Calculated properties

Crystal	Space group	Case	Method	Remark	Result
reaction Ir(MeCp)(chd)* → Ir(cyclo[C(CH2)CHCHCHCH])(chd)* + H* on Ir(100)	-	chd: 1,3-cyclohexadiene	harmonic transition-state theory on optB88-vdW//rev-vdW-DF2	the same calculation in rev-vdW-DF2 missed its lab check on barriers	reactive sticking coefficient at 300 °C (log10) 0.0
Zr impurity at the bcc-Mo Σ11(113)[1$\bar{1}$0] STGB	-	0.99 nm² per solute atom	r2SCAN meta-GGA	not checked against measurements	E$_{seg}$^FS (substitutional site in bulk Mo → most stable site on either fracture surface, negative = bound) -1.05 eV
adsorbate-free CoSi$_2$(111) cut to expose an intact Si-Co-Si sandwich layer	-	Mo atom (in Cl2MoO; bonded to O and 2 Cl, and to 3 Si and 2 Co of the surface) of reacted MoOCl4 (split into Cl2MoO (on Co and Si), Cl (on Si) and Cl (on Co and Si)), at a coverage of 0.91/nm²	r2SCAN+rVV10	other products may be lower	distance from Mo to the farthest surface Co atom bonded to it 2.67 Å; height h above the top non-H atom of the adsorbate-free slab 1.1 Å
Ge-I	-	P$_\text{Ge}$–P$_\text{Ge}$ pair, N↑ − N↓ equivalent to 0 μB at q = +2 and 1 μB at q = +1	HISS	the pair isn't bound at some charges; such values missed their lab check	energy released on relaxing charge state +2 from the equilibrium geometry of charge state +1 to its own 0.55 eV; Huang–Rhys factor S for relaxation in charge state +2 from the geometry of charge state +1 23; ħω_eff, charge state q = +2, along the +2/+1 configuration coordinate 24 meV; ħω_eff, charge state q = +1, along the +2/+1 configuration coordinate 17 meV
precursor complex in the gas-phase ligand metathesis of ScHBr$_2$ with BH$_3$ giving ScH$_2$Br and BH$_2$Br	-	singlet state	PW6B95-D3(BJ)//ωB97X-D3(BJ)	not checked against measurements	enthalpy relative to the separated reactants at 298 K -249.0 kJ/mol
c-ZrO$_2$ (111) slab in vacuum (Fm-3m, 5 cation layers)	-	F substituted for O at 2 F per O, 2 O replaced per 45 Å² on each face	one-shot HSE06 on r2SCAN+rVV10 orbitals and geometries	not checked against measurements; the film left that phase as it relaxed, and what it became depends on the search; the k-mesh can miss a band edge	mean IE of the two faces 10.01 eV; depth of the conduction band minimum below the vacuum level, averaged over both faces 3.97 eV; computed band-gap energy (counting any surface states) 6.04 eV
the reaction RhCp(CO)2* + O* → RhCp(CO)* + CO2* on Rh(211) precovered with 7.9 O per nm²	-	1.78 nm² cell	r2SCAN+rVV10//rev-vdW-DF2	the same calculation in rev-vdW-DF2 missed its lab check on clean surfaces' barriers; the layer rearranges into a higher form than its reference, and a lower one may exist; an adsorbate's ring lies on the surface, and has nearly left its metal; the barrier may be too low, as DFT didn't follow the whole path; the slab's lower magnetic state isn't used	barrier height from the separately adsorbed reactants 1.85 eV
gaseous Hf(NHMe)(NMe2)3	-	name: tris(dimethylamido)(methylamido)hafnium	ωB97M-V without VV10//ωB97X-D3(BJ)	-	net dipole moment 0.37 D
bare Si(100), with buckled dimers (p(2×2))	-	N atom (in C12H29N3Ta; bonded to 2 C and Ta; one of 2 alike) of reacted Ta(NtBu)(NEt2)3 (split into C12H29N3Ta (on Si) and C4H10N (on Si)), coverage 0.42 per nm²	r2SCAN ΔSCF on r2SCAN+rVV10 geometries	its lab check passed, but had no case like this; other products may be lower	N 1s core-level binding energy (CLBE, from the surface's pre-adsorption vacuum level, aligned to one measured peak) 403.64 eV
SiO$_2$ on (11$\bar{2}$0) 4H-SiC	-	O atom (bonded to 3 Si at 1.82 to 1.84 Å; 0.3 Å from the defect's centre; 2.5 Å into the 4H-SiC from the interface) at a C vacancy (charge +1; spin moment 1 μB; 2.2 Å into the 4H-SiC from the interface) in a stack	PBEsol ΔSCF on HSE06 geometries	atoms' shifts narrowly missed their lab check; one small model of the interface; atoms move off their sites; includes this model's interface dipole	initial-state contribution to the O 1s core-level shift relative to the mean line position inside defect-free amorphous SiO$_2$ 2.77 eV; final-state contribution to the O 1s core-level shift relative to the mean line inside defect-free amorphous SiO$_2$ -1.70 eV
SiO$_2$(101) (α-cristobalite, 4.9 single silanols/nm²)	-	band of the bend of OH bonded to Si (mixed with the Si-O stretch of OH bonded to Si; the 3rd highest in wavenumber of 3 such; 2 modes per cell) at the reacting site before the step Sn-O-H* + HfCl4 → Sn-O-HfCl3* + HCl (earlier: SnCl4 binds at O-H and loses Cl as HCl, then H2O replaces the grafted group's Cl with OH, releasing HCl (three times)), cell area 1.6 nm²	DFT (PBEsol)	such values missed their lab check in r2SCAN+rVV10	ω$_{harm}$ (intensity-weighted mean) 866 cm-1
interstitial O near the HfO$_2$/Si(001) interface	-	0.9 Å into the amorphous HfO2 from interface 2, the lower (001) face of Si against HfO2, bonded to 1 Hf + 1 Si at charge 0, bonded to 1 Hf + 1 Si at charge -2	HSE06 hybrid DFT	one site in one model	spin-only total magnetic moment of the supercell, charge state -2 0.00 μ_B; nearest-neighbor distance of the O atom, to Si, charge state -2 1.677 Å; net atomic charge on the O atom from IAO population analysis, charge state -2 -0.84 e
gaseous SnH3Me	-	name: trihydrido(methyl)tin	binary-encounter-Bethe (BEB) theory on G0W0 levels//ωB97X-D3(BJ)	this method missed its lab check	peak total electron-impact ionisation cross-section 8.69 Å²
Au	Fm$\bar{3}$m	H$_\text{i}$–V$_\text{Au}$ pair	r2SCAN meta-GGA	-	defect relaxation volume (216-site supercell) -3.8 Å^3; shortest defect–Au distance 1.84 Å; distance from the H defect atom to the center of the vacant site 1.71 Å; Bader charge on the H point-defect atom -0.02 e
amorphous In-Ga-O with In:Ga = 1:2	-	O atom (neighbours Ga at 1.86 Å (which has 4 O), Ga at 1.87 Å (4 O), In at 2.29 Å (5 O)), undefected host, quenched structure no. 5, broadening width 1 eV, energies corrected to reproduce the experimental peak in ZnO	r2SCAN with a full core hole	such values missed their lab check; a learned potential made the glass	E$_{onset}$ (O K-edge, σ = 0.25 Mb) 531.98 eV; O K-edge XAS intensity-weighted average energy (IWAE, 528–548 eV) 538.55 eV; position of the 1st of 3 absorption peaks at the O K edge 533.6 eV; O K-edge NEXAFS peak energy (2nd peak out of 3) 537.1 eV; E$_{peak}$ (O K-edge absorption, peak 3 of 3) 540.0 eV
layered hexagonal (held flat) AlN with Ga on 16.7% of the cation sites and La on 16.7% of the cation sites	-	stress-free, one quasi-random Al32Ga8La8N48 cell	r2SCAN+rVV10	-	mean Bader charge on Al atoms 2.50 e; mean Bader charge on Ga atoms 1.61 e; mean Bader charge on La atoms 1.79 e; mean Bader charge on N atoms -2.23 e
all-amorphous Al$_2$O$_3$-on-InGaZnO$_4$ stack	-	O vacancy with 2 N in place of 2 O beside it (charge 0; 0.6 Å into the amorphous InGaZnO4 from the interface; nearest its centre are In at 1.5 Å, N at 1.8 Å and N at 1.8 Å) in a stack	PBEsol on HSE06 geometries	atoms' shifts narrowly missed their lab check; one small model of the interface; includes a wider rearrangement of the stack	O 1s ΔBE due to the defect (initial state, single atom, r = 4.9 Å from the defect centre) 0.37 eV
a single Ru adatom on two layers of pseudomorphic Ag on Pt(111)	-	-	transition-state theory on RPBE with PBEsol's prefactor	not checked against measurements; the added element's arrangement is assumed; only a scale, as the barrier is under 3 kT	k$_{hop}$ per path along the easiest direction (T = 25 °C) 1.3e+11 s⁻¹; k$_{hop}$ per path along the easiest direction (T = 100 °C) 2.1e+11 s⁻¹; k$_{hop}$ per path along the easiest direction (T = 250 °C) 3.6e+11 s⁻¹; k$_{hop}$ per path along the easiest direction (T = 400 °C) 5e+11 s⁻¹
HfZrO$_4$	P2$_1$	Pb$_\text{Zr}$, chemically ordered alloy	HSE06 hybrid DFT	this charge state isn't settled	d$_{NN}$(Pb–O) at q = +2 2.06 Å; displacement of Pb from the lattice site in charge state +2 0.14 Å; d$_{NN}$(Pb–O) at q = 0 2.08 Å; displacement of Pb from the lattice site in charge state 0 0.05 Å; d$_{NN}$(Pb–O) at q = -2 2.25 Å; displacement of Pb from the lattice site in charge state -2 0.12 Å
strontium-doped tetragonal Hf$_{0.5}$Zr$_{0.5}$O$_2$ (P42/nmc), 3.12% of cation sites, with O vacancies on 1.56% (compensating) plus 3.12% (uncompensated) of O sites	-	unstressed, disorder represented by a single Zr$_{16}$Hf$_{15}$SrO$_{61}$ quasirandom cell	HSE06 hybrid DFT	the same calculation in r2SCAN+rVV10 missed its lab check; the tetragonal cell is distorted, and is tetragonal only on average	average low-frequency dielectric constant at constant strain 35.6; lowest principal low-frequency permittivity at constant strain, electronic plus ionic 27.5; intermediate principal component of the static permittivity tensor (clamped) 34.5; highest principal static relative permittivity at constant strain 44.7
ScAl	Pm$\bar{3}$m	unsupported (111) film with a thickness of 0.68 nm, made, 7-layer slab, Al-terminated on both sides	PBEsol on rescaled r2SCAN geometries	this method missed its lab check on elements' work functions	work function 4.71 eV
amorphous In-Zn-O with In:Zn = 1:5	-	O atom (bonded to 4 Zn; 3.84 Å from the defect) at interstitial H (charge -1; as a hydroxyl; nearest metals Zn at 2.4 Å, Zn at 2.4 Å, Zn at 2.4 Å, Zn at 2.6 Å and Zn at 2.7 Å)	LAK on r2SCAN geometries	such values missed their lab check; a learned potential made the glass; metals trap two of the electrons, and in HSE06 such forms are almost never as stable as charge +1; includes a lasting rearrangement of the glass	¹⁷O QCC (C_Q) 2.72 MHz
PbZrO3	Pbam	interstitial Ru	DD-RSH-CAM	this charge state isn't settled	d$_{NN}$(Ru–O) at q = +5 1.86 Å; d$_{NN}$(Ru–O) at q = +4 1.86 Å; d$_{NN}$(Ru–O) at q = +3 1.91 Å; d$_{NN}$(Ru–O) at q = +2 2.11 Å; d$_{NN}$(Ru–O) at q = +1 2.13 Å; d$_{NN}$(Ru–O) at q = 0 2.13 Å
sinoite (Si$_2$N$_2$O)	-	Sc$_\text{Si}$, N↑ − N↓ equivalent to 1 μB at q = 0 and 0 μB at q = -1	HISS	such barriers missed their lab check, and real ones can be far lower	hole capture barrier from Marcus theory (initial charge state -1) 0.00 eV